- PtCoGeSi (P21/m): PBE ΔEf -0.51 eV per atom
- Cu3In2AlO6 (C2/m), +1.5% (010) biaxial strain: PBE (remark: doubtful: it includes the strain energy of another functional's geometry) E_strain -4.109 meV/atom